First-principles data

Crystal; Symmetry; System; Functional; Net magnetic moment [μB per atom]
FeGeSi; Ima2; (010) surface, 8.5 Å film; DFT-PBEsol; 0.32